crystal & symmetry & system & theory & remark & result \\
\hline
SiH3SiH2 adsorbed on Ir(111) precovered with 3.1 acac per nm² & - & 1.61 nm² cell, acac: acetylacetonate & rev-vdW-DF2 & the layer rearranges into a higher form than its reference, and a lower one may exist; the layer has a lower arrangement that the search missed; the search may have missed a lower arrangement of the layer & q_Bader(ads) 0.61 e; change in work function due to adsorption 0.13 eV; wavenumber of the stiffest harmonic adsorbate mode 2214 cm-1 \\
isolated slab with 8 metal-atom layers built from bulk P42/nmc ZrO2 in the (112) orientation & - & indexed on a 3.6 × 3.6 × 5.2 Å cell, 2×1 cell, bare & r2SCAN+rVV10 & not checked against measurements & bulk energy difference ΔE, parent phase minus monoclinic (P21/c) phase 60.9 meV per cation \\
amorphous multicomponent oxide with In, Ga and Zn cations in a mole ratio of 5:1:3 & - & O atom (neighbours Ga at 1.93 Å (which has 5 O), Zn at 2.04 Å (4 O), Zn at 2.08 Å (5 O), In at 2.21 Å (6 O)), defect-free, quenched sample 3, 1 eV broadening, energy scale calibrated to ZnO's measured peak & r2SCAN with a full core hole & such values missed their lab check; a learned potential made the glass & O K-edge XANES onset energy at σ = 0.25 Mb 531.73 eV; centroid energy of the O K-edge absorption spectrum between 528 and 548 eV 538.83 eV; oxygen K-edge absorption peak energy (1st of 3 peaks) 533.8 eV; O K-edge absorption peak energy (2nd of 3 peaks) 537.2 eV; hν at O K-edge XAS peak 3 of 3 541.2 eV \\
amorphous Si3N4 with 4.3 NH2 and 4.3 NH per nm² & - & reaction NH2* + aniline → NHPh* + NH3 (surface group's replacement), 1.16 nm² cell & HSE06-D3(BJ)//r2SCAN+rVV10 & not checked against measurements; a lower path may exist; its edge-sharing tetrahedra may be unusually reactive; one patch of a glass that a learned potential made & intrinsic activation energy (adsorbed state to transition state) 1.86 eV; transition state energy ETS referenced to the non-interacting reactants 0.88 eV; reverse activation barrier Ea,r with respect to the adsorbed products 1.75 eV; largest energy rise from any state to any later state along the reaction coordinate, including product desorption 1.86 eV \\
diffusion of the Al vacancy along the coincidence interface of Al3Sc(111) with Si-terminated 3C-SiC(111) & - & matched at 4:13 surface cells, rotated by 13.9°, SiC strained by 4.1% and 4.1% & PBEsol & the same calculation in r2SCAN missed its lab check; an idealized interface & E_seg relative to the same defect in bulk Al3Sc (negative = bound) -0.62 eV \\
an isolated pair of neutral S and Ni atoms & - & lowest electronic state found, the interaction energy over the bare nuclei's repulsion & scalar-relativistic r2SCAN & not checked against measurements & interatomic screening function at 1.8 Å separation -0.00104 \\
amorphous In-Zn oxide (In:Zn = 1:5) & - & O atom (bonded to 1 In and 3 Zn at 1.88 to 2.19 Å), defect-free, quenched sample 1 & r2SCAN with semicore states & such values missed their lab check; a learned potential made the glass & ¹⁷O NMR quadrupolar coupling parameter C_Q -3.04 MHz \\
disordered RuO2 layer on Ru(0001), with 3.8 OH per nm² (a model of ruthenium's native oxide) & - & reaction Hf(NMe2)4 → C8H23HfN4* + H* (by C-H scission; Hf(NMe2)4 = tetrakis(dimethylamido)hafnium), 1.57 nm² cell & optB88-vdW//r2SCAN+rVV10 & not checked against measurements; its electronic state is in doubt; one patch of a glass that a learned potential made; other bonds change too & energy of the adsorbed products relative to the separated reactants, with surface annealing -3.09 eV \\
monoclinic gallium oxide & - & carbon dopant on an oxygen site complexed with a fluorine dopant on an oxygen site, charge 0, spin 1/2, on the O site with 3 Ga at a mean 1.91 Å and the O site with 3 Ga at a mean 1.87 Å, about C1 symmetry, nucleus: Ga with 1 C at 1.87 Å and 3 O at 1.87 to 1.90 Å, 1.87 Å from the atom with the most spin & DD-PBE0 on HSE06 geometries & this charge is never the stable one; the isotropic part lacks core polarization & Fermi contact term for ⁶⁹Ga -186 MHz; axial hyperfine coupling constant b of ⁶⁹Ga (with A∥ = a + 2b) 6.71 MHz \\
wurtzite AlN & P63mc & Cl on N's site, neutral, Cl relaxed off the site, 1e20 defects/cm³ & r2SCAN + T-matrix and Boltzmann transport & this method missed its lab check; the change in the bonds probably reaches beyond the atoms calculated & mean rate of pure mass-difference scattering of phonons by defects at 2 THz 0.074 ns⁻¹; mean rate of pure mass-difference scattering of phonons by defects at 3 THz 0.41 ns⁻¹; mean rate of pure mass-difference scattering of phonons by defects at 4 THz 1.5 ns⁻¹; mean rate of pure mass-difference scattering of phonons by defects at 6 THz 13 ns⁻¹; mean rate of pure mass-difference scattering of phonons by defects at 8 THz 30 ns⁻¹; mean rate of pure mass-difference scattering of phonons by defects at 12 THz 20 ns⁻¹ \\
added Sc atom in a-SiO2 & - & charge +1, mean over cells & r2SCAN & a learned potential made the glass & Q_Bader(Sc) at the saddle point of the migration path 1.96 e; transition-state total magnetic moment for migration 0 Bohr magnetons; Sc nearest-neighbor distance at the top of the migration barrier 1.77 Å; transition-state strain energy of the glass matrix for migration 8.25 eV \\
amorphous multicomponent oxide with In, Ga and Zn cations in a mole ratio of 2:1:2 & - & In atom (bonded to 5 O at 2.07 to 2.23 Å), defect-free, quenched sample 2 & r2SCAN & such values missed their lab check, which had only other elements; a learned potential made the glass & ¹¹⁵In NMR quadrupolar coupling parameter C_Q 264 MHz; asymmetry parameter of the nuclear quadrupole interaction 0.49 \\
methylated amorphous SiO2 (a model of SiOCH), with 2.8 Si-CH3 and 1.4 OH per nm² & - & HfCl4 adsorbed, 1.45 nm² cell & transition-state theory on rev-vdW-DF2//r2SCAN+rVV10 & not checked against measurements; one patch of a glass that a learned potential made; the slab may have a lower form & Arrhenius activation energy Ea,des for desorption of the intact molecule, T = 250 °C 0.70 eV; log10 of the molecular desorption rate constant in s⁻¹ at 150 °C 8.4; log10 of the molecular desorption rate constant in s⁻¹ at 250 °C 10.0; log10 of the molecular desorption rate constant in s⁻¹ at 350 °C 11.1; log10 of the molecular desorption rate constant in s⁻¹ at 450 °C 11.8 \\
the aqueous cleavage of the Si-O bond of Si(OH)3-OSi(OH)3 (a cluster model of SiO2) by HF2⁻ & - & 6 further explicit waters, etchant at 1 mol/L, an alternative to the lowest path found, associative path & ωB97M-V/C-PCM//B3LYP-D4 & this method missed its lab check & activation free energy at 25 °C (largest rise from the reactants or any earlier minimum) 42.5 kJ mol⁻¹ \\
GaF3(01-12) at its sixfold site & - & reaction Ga* + F* + Sn(acac)2(g) → Ga(acac)* + SnF(acac)(g) at a top Ga atom (originally bonded to 6 F), 2.01 nm² cell & rev-vdW-DF2//r2SCAN+rVV10 & not checked against measurements & ligand-uptake reaction energy -1.28 eV \\
Hf⁺ production in the gas phase through e⁻ + HfF → Hf⁺ + F + 2e⁻ & - & - & CCSD(T)//ωB97X-D3(BJ) & not checked against measurements; includes a large, rough spin-orbit shift; an atom's spin-orbit lowering may be too small & thermochemical threshold Eth(0 K) 13.37 eV \\
AlSb (aluminum antimonide) & - & carbon dopant on an antimony site & HSE06 & not checked against measurements & highest thermodynamically stable charge state 0.00 e; lowest thermodynamically stable charge state -1 e \\
InGaZnO4 (R3m) with F on 2.78% of the O sites (1.4×10²¹ cm⁻³) & - & crystal with Ga and Zn in separate layers, periodic array of neutral dopants, site beside 1 Ga and 3 Zn, at the undoped r2SCAN lattice, site symmetry m, no spin-orbit coupling & HSE06 on r2SCAN geometries & not checked against measurements; another form is close in energy, and other methods may prefer it & penetration of the Fermi level into the conduction band 1.362 eV \\
rutile-type TiO2 & - & (110) film strained 50% of the way to the lattice of IrO2, space group Cmm2, the ideal rutile cell's axes a ≤ b, single domain at 0 K and fixed strain & LDA & the same calculation in r2SCAN+rVV10 missed its lab check; the cell is polar, so this may be a frozen ferroelectric's response; undoped rutile TiO2 comes out much too soft & out-of-plane dielectric constant between fields of ±1 MV/cm 183; induced polarization along the film normal at E = 1 MV/cm 16.14 μC/cm2; energy-storage density W at 1 MV/cm normal to the film 8.29 J/cm³ \\
GaN (gallium nitride) & - & gallium on the nitrogen site, charge +2, spin 1, about C3v symmetry, nucleus: N with 4 Ga at 1.89 to 2.00 Å, 3.15 Å from the atom with the most spin, mean of 3 alike & HSE06 & - & nitrogen-14 hyperfine interaction tensor eigenvalue closest to zero 1.00 MHz; ¹⁴N HFC principal value Aii (second largest in magnitude) 1.03 MHz; principal ¹⁴N hyperfine coupling constant of largest magnitude 1.80 MHz; core-polarization contribution to the ¹⁴N isotropic hyperfine coupling constant -0.15 MHz \\
MgO (magnesium oxide) & - & boron dopant on a magnesium site complexed with an interstitial hydrogen atom, charge +2, Cs symmetry, local vibrational mode: the 6th highest of 7 & r2SCAN & its lab check passed, but had no case like this & ¹¹B→¹⁰B isotope shift of the harmonic frequency for the defect's B atom 21.5 cm-1 \\
aqueous-phase acidic hydrolysis of the silicon–nitrogen bond by H3O⁺ in silicon nitride modeled as the Si(OH)3-NHSi(OH)3 cluster & - & 3 further explicit waters, etchant at 1 mol/L, associative path & ωB97M-V/C-PCM//B3LYP-D4 & this method missed its lab check & Gibbs free energy of association of the separated reactants into the reactant complex at 25 °C 15.4 kJ mol⁻¹; ΔG‡(TS1) vs. separated reactants (Si–O formation, 25 °C) 29.1 kJ mol⁻¹; ΔG(separated reactants → intermediate adduct) at 25 °C 17.4 kJ mol⁻¹; G_rel of transition state 2 (H transfer and Si–N bond rupture, 25 °C, zero at the isolated reactants) 31.3 kJ mol⁻¹; ΔG of the product complex vs. separated reactants (25 °C) -44.2 kJ mol⁻¹ \\
reaction H2* → 2 H* on Al/Ni-terminated NiAl(110) precovered with 7.5 Cl per nm² & - & 0.94 nm² cell & harmonic transition-state theory on RPBE//rev-vdW-DF2 & - & lg(k_fwd/s⁻¹) at 200 °C 12.8; lg(k_fwd/s⁻¹) at 300 °C 12.9; lg(k_fwd/s⁻¹) at 400 °C 12.9; common logarithm of the rate constant of the back reaction in s⁻¹ per site, at 300 °C and unit coverages 7.5; log10(sr) at 300 °C, with sr the reactive sticking coefficient without blocking by the layer -3.1 \\
gas-phase dissociation In(MeCp)Me → InMe + MeCp & - & - & ωB97M-V//ωB97X-D3(BJ) & not checked against measurements & BDE at 0 K 1.08 eV \\
flake-C13 adsorbed on Ru(10-15) & - & flake-C13: three fused rings of six bare carbon atoms, around one that they share & rev-vdW-DF2 & - & d_min(C–Ru), adsorbate C to surface Ru 1.94 Å; length of the longest C-C bond within the adsorbed species 1.50 Å \\
amorphous In2O3 & - & O atom (bonded to 3 In; 2.92 Å from the defect) at interstitial H (charge -1; as a hydroxyl; nearest metals In at 2.7 Å, In at 2.7 Å, In at 2.8 Å, In at 3.0 Å and In at 3.1 Å) & r2SCAN & not checked against measurements; a learned potential made the glass; it may ionize in a larger cell; metals trap two of the electrons, and in HSE06 such forms are almost never as stable as charge +1; without the cell's charged background, about 0.2 eV higher per unit of positive charge; with the core hole its sign may differ & initial-state oxygen 1s core-electron binding energy minus its mean value in the film without defects 0.07 eV; initial-state contribution to the O 1s binding energy shift, referenced to the same atom with no defect present -0.06 eV \\
amorphous InGaZnO4 & - & Zn atom (bonded to 4 O; to 5 O without the defect; 2.41 Å from the defect) at an O vacancy holding one H (charge +1; as H on metal; the missing O was bonded to 1 In, 1 Ga and 2 Zn; nearest metals Ga at 2.0 Å, Zn at 2.2 Å, Zn at 2.4 Å, In at 3.0 Å and Ga at 3.1 Å) & HSE06 on r2SCAN geometries & such values missed their lab check; a learned potential made the glass & ⁶⁷Zn quadrupolar coupling constant C_Q 29.0 MHz \\
AlH* on Al-terminated RuAl(100) & - & - & rev-vdW-DF2 & this method missed its lab check & ΔEf vs. Al(s) and H2(g) 0.22 eV \\
TaSi2 & P6222 & 0.2 at.% excess Ta & RPBE + transition-state theory with r2SCAN vibrations & the same calculation in r2SCAN missed its lab check on diffusion in compounds; a lower path may exist & Ea(Ta, ⊥ c, 300 °C) for net transport, non-tracer 2.23 eV; log10 of the mass-transport (not tracer) diffusion coefficient of Ta in cm²/s at 100 °C in the basal plane -34.4; log10 of the mass-transport (not tracer) diffusion coefficient of Ta in cm²/s at 300 °C in the basal plane -23.9; log10 of the mass-transport (not tracer) diffusion coefficient of Ta in cm²/s at 400 °C in the basal plane -21.0 \\
amorphous ternary oxide containing indium and gallium in a mole ratio of 2 to 1 & - & In atom (bonded to 6 O; 3.25 Å from the defect) at an O vacancy (charge 0; the missing O was bonded to 1 In and 2 Ga; nearest metals Ga at 2.0 Å, In at 2.1 Å, Ga at 2.3 Å, In at 2.4 Å and In at 3.2 Å) & r2SCAN & such values missed their lab check, which had only other elements; a learned potential made the glass & ¹¹⁵In NMR quadrupolar coupling parameter C_Q 188 MHz; asymmetry parameter of the nuclear quadrupole interaction 0.42 \\
MeCHO adsorbed on bare β-Mo2N(001) & - & coverage 0.69 per nm², intact & r2SCAN+rVV10 & the surface is metastable, as it has a lower form & adsorption-induced deformation energy of the surface 0.38 eV; deformation energy of the adsorbate 2.08 eV; interaction energy between the distorted adsorbate and distorted surface -4.69 eV; nonlocal dispersion component of E_ads -0.39 eV \\
SiO2/4H-SiC(11-20) interface & - & C atom (bonded to 1 O at 1.36 Å and 2 Si at 1.83 to 1.84 Å; 2.2 Å from the defect's centre; 0.8 Å into the 4H-SiC from the interface) at a Si dangling bond (backed by three C) with added F (charge +1; spin moment 1 μB; at the interface) in a stack & HSE06 & one small model of the interface; includes a wider rearrangement of the stack & IAO partial charge on C in the ground state -0.43 e \\